Simulation summary

Within r²SCAN, substitutional Ni on the Fe site in Ta4FeP in P4/mcc (site fraction 1/4) is found to have a ΔE_sub of -0.9 eV.

Within SCAN+rVV10, substitutional Ti on the Al site (site 9 of 9) in InAl9Sb10 in P1 (site fraction 1/18) is found to have a ΔE_sub of 1.0 eV.

Within MS-PBEl, substitutional Au on the Rh site in Mg2RhAl3 in R-3m (site fraction 1/4) (remark: doubtful: it includes the strain energy of another functional's geometry) is found to have a ΔE_sub of 1.1 eV.

Within r²SCAN+rVV10, substitutional Se on the Ti site in tetragonal SrTiO3 (site fraction 1/8) is found to have a ΔE_sub of 9.6 eV.

Substitutional Hg on the Al site (next to 3 Ir, 2 Ni and 3 Rh) in IrRhNiAl3 in P3m1 (site fraction 1/18) was studied in rev-vdW-DF2 (remark: doubtful: it includes the strain energy of another functional's geometry), where its ΔE_sub equals 3.0 eV.

Substitutional Cu on the Ni site (12-fold site) in Ti5Ni7 in P-3m1 (site fraction 1/21) was studied in HSE06 (remark: doubtful: it includes the strain energy of another functional's geometry), where its ΔE_sub equals 0.6 eV.

Within PBEsol, substitutional Cl on the Te site (site 5 of 7) in MgCd5ZnTe7 in R3m (site fraction 1/21) is found to have a ΔE_sub of 0.1 eV.

Within HSE06, substitutional In on the Ti site in Ti2MnSe6 in C2/m (site fraction 1/6) (remark: doubtful: it includes the strain energy of another functional's geometry) is found to have a ΔE_sub of 3.3 eV.

Ru substituting for Ir in TiIr2Al8 in Immm (1 in 6) was studied in HSE06, where its ΔE_sub equals 0.9 eV.

Substitutional Bi on the Se site (next to 3 Pt) in Sn4PtS8Se2 in P3m1 (site fraction 1/6) was studied in rVV10, where its ΔE_sub equals 0.6 eV.

Within HSE06, substitutional Te on the Cu site in tetragonal SrCuO2 (site fraction 1/8) is found to have a ΔE_sub of -0.4 eV.

Within r²SCAN, substitutional Sb on the P site (4-fold site) in Sr2Cu4GeP3 in P-4m2 (site fraction 1/12) is found to have a ΔE_sub of 0.4 eV.

Within PET-OMAD-S (machine-learned potential), Ga substituting for Cd (4-fold site) in NaCd4As3 in R-3m (1 in 16) is found to have a ΔE_sub of 0.0 eV.

Within r²SCAN, Mg substituting for Hg in HgZn2S2Se in P3m1 (1 in 4) is found to have a ΔE_sub of -3.0 eV.

Within GAM, substitutional Mn on the Cd site in CdCN2 in R-3m (site fraction 1/13) (remark: doubtful: it includes the strain energy of another functional's geometry) is found to have a ΔE_sub of -0.9 eV.

Substitutional S on the Te site (site 3 of 4) in Hg2Zn3SeTe4 in Cm (site fraction 1/12) was studied in PET-OMat-S (machine-learned potential), where its ΔE_sub equals -0.1 eV.